| Formula | System | Functional | Remark | Core-level Co 2p3/2 binding energy (from the Fermi level, calibrated to one measured line) [eV] |
|---|---|---|---|---|
| Co(0001) (clean surface) | surface Co atom (bonded to 9 Co, and to Cl of the adsorbate; 0.1 Å above the adsorbate-free surface's top heavy atom; one of 6 alike) beside reacted MoCl5 (split into Cl4Mo (on Co) and Cl (on Co)), adsorbate coverage of 1.19 per nm² | PBEsol ΔSCF on r2SCAN+rVV10 geometries | its lab check passed, but had no case like this; its calibration, in a metal, may not carry over; other products may be lower; about the mean of a spin-split line | 778.11 |